Calculated properties

DFT-r2SCAN run on Re3S4Br (P21/c), (001) slab, terminated by Br over S, ReS2 and 2 Re finished: surface energy γ = 0.27 J/m²
r2SCAN+rVV10 run on ordered Ga0.75Al0.25Sb (P-43m), V_Ga^{0} center, Ga-rich finished: formation energy E_f = 2.38 eV